Calculated properties

According to DFT-r2SCAN, Si at the Σ19 symmetric tilt grain boundary of bcc W with boundary plane (116) and tilt axis [11̄0] (1 solute atom per 0.62 nm²) (remark: this method missed its lab check) has a segregation energy from a substitutional site in bulk W (negative if bound) (most stable site) of -2.26 eV.
According to RPBE, Zn at the coincidence-site interface joining W(001) to TiN(001) (one impurity atom per 0.80 nm², near-coincidence match of 8:9 surface cells, in-plane rotation 45°, misfit accommodated by straining TiN -0.2% and -0.2%) (remark: not checked against measurements; an idealized interface, with no sites tried inside the TiN) has a segregation energy from a substitutional site in bulk W (negative if bound) (most stable site) of -1.60 eV.